Simulation summary

Task: estimate the PBE0-D3(BJ)//ωB97X-D3(BJ) result for the gas-phase dissociative electron attachment e⁻ + ScCl2(OiPr) → ScCl(OiPr)⁻ + Cl (remark: not checked against measurements).
Answer: thermochemical onset at 0 K 4.34 eV

Q: What does hybrid DFT (HSE06) give for a Si interstitial defect (Siᵢ) in zinc blende BP (F4̄3m, no. 216) (neutral) (remark: from a small supercell, whose images affect the defect strongly)?
A: The Si–P distance to the 2nd nearest P atom is 2.33 Å, the Si–P stretching force constant for the 2nd nearest P atom is 7.1 eV/Å², the 3rd to 4th shortest Si–P interatomic distance is 2.46 Å and the spring constant for stretching between silicon and the 3rd to 4th closest phosphorus atoms is 3.0 eV/Å².

Q: What does LC-ωPBE-D3(BJ)/SMD//B3LYP-D4 give for the aqueous-phase peroxyacetic acid oxidation of the Si-H bond in a Si(GeH₃)(SiH₃)(OH)-H cluster representing SiGe (3 further explicit waters, etchant at 1 mol/L, multistep oxidation) (remark: this method missed its lab check)?
A: The ΔG of the reactant complex vs. separated reactants (25 °C) is 15.7 kJ mol⁻¹, the free energy of intermediate 1 (adduct) at 25 °C with respect to the separated reactants is 70.5 kJ mol⁻¹, the relative Gibbs energy of the adduct INT2 (25 °C, separated reactants as zero) is 37.1 kJ mol⁻¹, the Gibbs energy of the third transition state relative to the separated reactants (H-O forms, Si-H breaks, O-O breaks and 3 H transfers, 25 °C) is 117.0 kJ/mol and the Gibbs free energy of the product complex relative to the separated reactants at 25 °C is -430.5 kJ mol⁻¹.

Q: What does ωB97M-V//ωB97X-D3(BJ) give for the gas-phase dissociation GaMe⁺ → Ga⁺ + CH3 (remark: not checked against measurements)?
A: The D(0 K) is 0.77 eV.

Task: estimate the r2SCAN+SOC + Boltzmann transport with a constant mean free path result for LuNiGa (Pnma, no. 62) (r2SCAN structure, axes b < a < c) (remark: not checked against measurements).
Answer: three-axis-averaged transverse orbital Δρ/ρ(0) at Bℓ = 100 T nm (ℓ the mean free path) 2.9 %, three-axis-averaged transverse orbital Δρ/ρ(0) at Bℓ = 1000 T nm (ℓ the mean free path) 59 %, orbital LMR at B × MFP = 100 T nm (mean of three axes) 1.1 % and orbital LMR at B × MFP = 1000 T nm (mean of three axes) 18 %

Q: What does transition-state theory on HSE06-D3(BJ)//r2SCAN+rVV10 give for the reaction [C4H12NSi]* + Ru(tmm)(CO)3 → [C4H12NSi]Ru(tmm)(CO)2* + CO (Ru(tmm)(CO)3 = tricarbonyl(trimethylenemethane)ruthenium) at a full inhibitor layer of bis(dimethylamino)dimethylsilane (bound by SiMe2(NMe2)2 + H* → SiC4H12N* + C2H7N; 0.7 per nm²) on methylated amorphous SiO2 (a model of SiOCH), with 2.8 Si-CH3 and 1.4 OH per nm² (1.45 nm² cell, gas at 10 Pa) (remark: not checked against measurements; an unconfirmed saddle; one patch of a glass that a learned potential made; the slab may have a lower form; with estimated vibrations)?
A: The Arrhenius Ea of the reaction from the adsorbed state at 250 °C is 2.06 eV, the lg(k/s⁻¹) for the reaction starting from the adsorbed state, 250 °C is -6.8, the log10(k_rev/s⁻¹) at 250 °C is 4.3 and the log10 of the reaction probability per impingement at T = 250 °C is -19.0.

Q: What does DFT (r2SCAN) give for Zn migration by the interstitial mechanism in wurtzite GaN (P63mc) (path: the lowest for long-range travel within one plane, charge +2) (remark: not checked against measurements)?
A: The migration energy is 1.07 eV.

Q: What does ωB97M-V/SMD//B3LYP-D4 with 12 explicit outer waters give for aqueous C2H2O2S²⁻ (singlet; ligand, in any protonation state: thioglycolate)?
A: The average total IAO charge on the outer-sphere water molecules is -0.71 e.

Q: What does optB88-vdW//rev-vdW-DF2 give for the dissociation of adsorbed RuH(PF₂) into adsorbed Ru(PF₂) and H on Ru(0001) (remark: this method puts whole depositions too far uphill)?
A: The energy change of the surface reaction, each species adsorbed on its own is 0.06 eV.

Task: estimate the hybrid DFT (HSE06) result for F on O's site in HfO2 (Pca21) (on the O site with 3 Hf neighbours at a mean 2.10 Å, net spin 1 μB at charge 0 and 0 μB at charge -1, in a metastable form at charge 0) (remark: one charge is never the lowest (negative U); such energies were too low in their lab check).
Answer: vertical excitation energy from the defect level to the CBM, initial charge state -1 2.09 eV and vertical emission energy for recombination of a valence band hole with the defect in charge state -1 4.00 eV

Task: estimate the ωB97M-V//ωB97X-D3(BJ) result for the GeF₄⁻ + H₂O channel of dissociative attachment to GeF₄(OH₂) in the gas phase (remark: not checked against measurements).
Answer: thermochemical onset at 0 K -1.19 eV

Q: What does DFT (LDA) give for tetragonal (P42/nmc) HfO2 with Gd on 12.5% of the cation sites and compensating vacancies on 3.12% of the O sites (stress-free, one quasi-random Hf28Gd4O62 cell) (remark: the same calculation in r2SCAN+rVV10 missed its lab check; the tetragonal cell is distorted, and is tetragonal only on average; the cell is held, and may deform if free)?
A: The mean strain-clamped static permittivity, electronic plus ionic is 32.7, the smallest principal component of the clamped static dielectric tensor is 29.3, the middle eigenvalue of the static dielectric tensor at fixed strain is 30.9 and the largest principal low-frequency dielectric constant, clamped (fixed strain) is 38.0.

Q: What does r2SCAN-D4//ωB97X-D3(BJ) give for the gas-phase electron–HCHO collision process yielding the CH₂⁺ fragment ion, a neutral O atom and 2 free electrons (remark: not checked against measurements)?
A: The thermochemical onset at 0 K is 17.99 eV.

Task: estimate the transition-state theory on r2SCAN+rVV10 result for the reaction [C5H4N]* + HfCp2Me2 → Me* + [C5H4N]Hf(C5H5)2Me* (HfCp2Me2 = bis(cyclopentadienyl)dimethylhafnium) at a full inhibitor layer of pyridine (bound by pyridine → C5H4N* + ½ H2; 4.7 per nm²) on bare W(110) (1.48 nm² cell, gas at 10 Pa) (remark: not checked against measurements; a higher saddle may lie on the way; from a constrained structure, not a true saddle; the product can fall back, so it assumes a further step that takes 1 s; with estimated vibrations).
Answer: log10 of the net turnover frequency in s⁻¹ at 150 °C, neglecting competing reactions -31.0, log10 of the net turnover frequency in s⁻¹ at 250 °C, neglecting competing reactions -28.2 and log10 of the net turnover frequency in s⁻¹ at 350 °C, neglecting competing reactions -26.3

Q: What does r2SCAN+rVV10 give for diethylzinc adsorbed on amorphous Al₂O₃ film surface with an areal OH density of 7.2/nm² (1.11 nm² cell) (remark: one patch of a glass that a learned potential made; the slab has a lower form)?
A: The d_min(Zn_molecule–O_surface) is 2.32 Å and the q_Bader of the adsorbed molecule is -0.03 e.

Task: estimate the r2SCAN+rVV10 result for a shorted capacitor of wurtzite Al0.67Sc0.33N (0001) between Hf(0001) electrodes (8 cation planes thick, ordered alloy with zigzag chains of the rarer cation, hcp Hf strained to fit the film, single domain, planes counted from the interface that the polarization points away from) (remark: not checked against measurements; an interface reacted).
Answer: cation–anion polar displacement along the film normal in cation plane 1 1.69 Å, cation–anion polar displacement along the film normal in cation plane 2 0.53 Å, cation–anion polar displacement along the film normal in cation plane 3 0.51 Å, cation–anion polar displacement along the film normal in cation plane 4 0.52 Å, cation–anion polar displacement along the film normal in cation plane 5 0.52 Å and cation–anion polar displacement along the film normal in cation plane 6 0.51 Å

Task: estimate the HSE06 + Boltzmann transport with a constant mean free path result for Ti₂AlN (P6₃/mmc, no. 194) (r2SCAN structure) (remark: not checked against measurements).
Answer: three-axis-averaged transverse orbital Δρ/ρ(0) at Bℓ = 100 T nm (ℓ the mean free path) 1.2 %, three-axis-averaged transverse orbital Δρ/ρ(0) at Bℓ = 1000 T nm (ℓ the mean free path) 35 %, orbital LMR at B × MFP = 100 T nm (mean of three axes) 0.46 % and orbital LMR at B × MFP = 1000 T nm (mean of three axes) 12 %

Q: What does DFT-PBEsol give for B interstitial at the 1/2⟨111⟩ screw dislocation in Mo (Im3̄m, no. 229) (Burgers vector 1/2⟨111⟩, line along ⟨111⟩, one defect per 8.1 Å of line) (remark: the same calculation in r2SCAN missed its lab check in other metals)?
A: The segregation energy to the dislocation, sign chosen so that positive means attraction is 1.86 eV.

Q: What does ωB97M-V//ωB97X-D3(BJ) give for the reactant-side complex (gas-phase silylation, CuI + Si₂H₆ → Cu(SiH₃) + SiH₃I) (singlet) (remark: not checked against measurements)?
A: The relative enthalpy ΔH at 298 K (isolated reactants taken as zero) is -89.2 kJ mol⁻¹.

Q: What does HSE06 on r2SCAN geometries give for a Zn atom (bonded to 4 O; 2.52 Å from the defect) at interstitial H (charge -1; as a hydroxyl; nearest metals Ga at 2.4 Å, Zn at 2.5 Å, Zn at 2.5 Å, Zn at 2.6 Å and Zn at 3.0 Å) in amorphous Ga-Zn oxide (Ga:Zn = 1:2) (remark: such values missed their lab check; a learned potential made the glass; it may ionize in a larger cell; metals trap two of the electrons, and in HSE06 such forms are almost never as stable as charge +1)?
A: The ⁶⁷Zn NQCC (C_Q) is -15.8 MHz.

Q: What does rev-vdW-DF2//r2SCAN+rVV10 give for atomic N adsorbed on amorphous InGaZnO4 with 6.9 OH per nm² (coverage 0.86 per nm²) (remark: not checked against measurements; one small patch, and a learned potential made the glass; the surface is metastable, as it has a lower form; a bond of the surface opens)?
A: The adsorbate binding energy Eb (more negative = stronger binding) is -2.16 eV and the E(adsorbate/surface) − E(surface) − ½E(N₂) is 3.00 eV.

Task: estimate the hybrid DFT (HSE06) result for a calcium–fluorine divacancy (V_{Ca}–V_{F}) in CaF₂ (Fm3̄m, no. 225) (in its lowest form at each charge) (remark: the supercell may bias an open shell's anisotropy; not checked against measurements).
Answer: change in defect formation energy at -1.5% volumetric strain under hydrostatic deformation, charge state -2, Fermi level at the VBM 141 meV, change in defect formation energy at +1.5% volumetric strain under hydrostatic deformation, charge state -2, Fermi level at the VBM -150 meV, strain-induced change in formation energy of the defect in charge state -2 with the Fermi level at the valence band maximum, most favourable orientation, (001) biaxial strain of -2% 113 meV, strain-induced change in formation energy of the defect in charge state -2 with the Fermi level at the valence band maximum, most favourable orientation, (001) biaxial strain of +2% -565 meV, change in defect formation energy at -1% strain under uniaxial stress along [110] for charge state -2, most favorable orientation, Fermi level at the VBM 17 meV and change in defect formation energy at +1% strain under uniaxial stress along [110] for charge state -2, most favorable orientation, Fermi level at the VBM -72 meV

Task: estimate the DFT (r2SCAN) result for wurtzite-structure Al₀.₆₇Sc₀.₃₃N with 8.33% of its cation sites occupied by B ((0001) film at +2% biaxial strain, one quasi-random Al28Sc16B4N48 cell, single domain) (remark: not checked against measurements).
Answer: piezoelectric tensor component e33 2.81 C m⁻², piezoelectric tensor component e31 -0.67 C m⁻², piezoelectric tensor component e15 -0.12 C m⁻² and e31,f -2.70 C m⁻²

Task: estimate the rev-vdW-DF2 result for the reaction CH2N* → HCN* + H* on Si-terminated hexagonal MoSi2(10-11) (remark: not checked against measurements).
Answer: energy change of the surface reaction, each species adsorbed on its own -0.18 eV

Task: estimate the transition-state theory on r2SCAN-D4//PBE0-D3(BJ) result for the gas-phase reaction InH2(NEt2) → InH3 + EtN=CHMe (remark: not checked against measurements).
Answer: log10[k∞(200 °C)/s⁻¹] 0.6, log10[k∞(300 °C)/s⁻¹] 2.8 and log10[k∞(400 °C)/s⁻¹] 4.4

Task: estimate the optB86b-vdW on r2SCAN geometries result for substitutional Ni (Ni_{Cu}) in Cu (Fm3̄m, no. 225) (remark: not checked against measurements).
Answer: solution energy of Ni relative to bulk Ni -0.02 eV

Task: estimate the HSE06 ΔSCF result for an O atom (bonded to 2 Si at 1.59 to 1.67 Å with an angle of 138°; 3.4 Å from the defect's centre; 0.8 Å into the amorphous SiO2 from the Si0.75Ge0.25/SiO2 interface at the channel's lower face) at a Si dangling bond (backed by two Ge and one Si) (charge -1; 0.3 Å into the Si0.75Ge0.25 from the Si0.75Ge0.25/SiO2 interface at the channel's lower face) in a stack of HfO2/SiO2 on Si0.75Ge0.25(001) strained to Si (remark: atoms' shifts narrowly missed their lab check; one small model of the interface; the alloy is an ordered stand-in).
Answer: shift in the oxygen 1s binding energy from its average in the interior of the amorphous SiO₂ on the channel's upper face in the structure without the defect -1.24 eV

Q: What does hybrid DFT (HSE06) give for F substituting for S in free-standing monolayer 1T-PtS₂?
A: The preferred charge state when the Fermi level lies at the middle of the band gap is 0.00 e, the upper end of the range of stable charges is 1 e and the most negative stable charge state is -1 e.

Task: estimate the PBE0-D3(BJ)//ωB97X-D3(BJ) result for the reactant complex of the gas-phase ligand exchange Cu(P(CH3)3)(acac) + AlH3 → CuH(P(CH3)3) + AlH2(acac) (singlet; acac: acetylacetonate) (remark: not checked against measurements).
Answer: relative enthalpy ΔH at 298 K (isolated reactants taken as zero) -149.7 kJ mol⁻¹

Task: estimate the hybrid DFT (HSE06) result for interstitial Pt in 4H-SiC (P63mc) (net spin 0 μB at charge 0 and 1 μB at charge -1) (remark: from an extrapolated curve; such values missed their lab check).
Answer: relaxation energy in charge state -1, from the equilibrium geometry of charge state 0 0.65 eV and Huang–Rhys factor on the q = -1 potential energy surface, starting from the q = 0 structure 20

Task: estimate the transition-state theory on r2SCAN+rVV10 with RPBE's prefactor result for a single adatom of Ru at a step of type A (square microfacet) on Co(0001) (remark: this method missed its lab check on barriers; the prefactor is assumed, and may be tenfold off).
Answer: per-path rate constant for interlayer exchange down the step at 25 °C 1.6e+09 s⁻¹, per-path rate constant for interlayer exchange down the step at 100 °C 6.5e+09 s⁻¹, per-path rate constant for interlayer exchange down the step at 250 °C 3.3e+10 s⁻¹ and per-path rate constant for interlayer exchange down the step at 400 °C 8.3e+10 s⁻¹

Task: estimate the r2SCAN + dilute-defect thermodynamics result for the Al vacancy (V_{Al}) in Ni₂Al₃ (P3̄m1, no. 164) (site of multiplicity 2 and symmetry 3m.) (remark: this method missed its lab check on diffusion in compounds).
Answer: effective formation energy at 300 °C in the stoichiometric crystal 3.07 eV, effective formation energy at 300 °C with 0.2 at.% excess Al 3.30 eV and effective formation energy at 300 °C with 0.2 at.% excess Ni 2.69 eV